Simulation summary

HfO2 (amorphous, 6.7 surface OH per nm²), Sn atom (bonded to 4 Cl, and to 2 O of the surface) of intact adsorbed SnCl4, coverage 0.84 × 10¹⁴ cm⁻²; r2SCAN ΔSCF on r2SCAN+rVV10 geometries (remark: not checked against measurements; one small patch, and a learned potential made the glass); ΔBE(Sn 3d5/2) vs. gas-phase SnCl4 (reference Sn bonded to 4 Cl) -3.03 eV; Sn 3d5/2 CLS in the initial-state approximation, relative to Sn bonded to 4 Cl in an isolated SnCl4 molecule -1.95 eV; Sn 3d5/2 core-level shift minus its initial-state part, relative to Sn bonded to 4 Cl in gas-phase SnCl4 -1.08 eV